## Mg$_{4}$MoO$_{10}$Te (Amm2)
rSCAN results
remark: doubtful: it includes the strain energy of another functional's geometry
energy of mixing ΔE$_{mix}$ (reference states: Mg$_{2}$TeO$_{5}$ and Mg$_{2}$MoO$_{5}$, both in space group Cmcm): 2.867 meV per atom